Calculated properties

r2SCAN+rVV10 predicts that Pt(MeCp)Me3 adsorbed on bare RuAl(110) (coverage 1.00 × 10¹⁴ cm⁻², molecular state) (remark: partly dissociated, with a bond stretched by over 18%; at best metastable, as a reacted form is lower in r2SCAN+rVV10) has a length of the shortest adsorbate-to-surface Pt-Al bond of 2.37 angstrom, a length of the shortest adsorbate-to-surface Pt-Ru bond of 2.79 angstrom, a length of the shortest adsorbate-to-surface C-Ru bond of 2.23 angstrom, a length of the shortest adsorbate-to-surface H-Ru bond of 1.81 angstrom, a maximum change in Pt–C bond length upon adsorption of 2.460 angstrom and a maximum change in C–H bond length upon adsorption of 0.102 angstrom.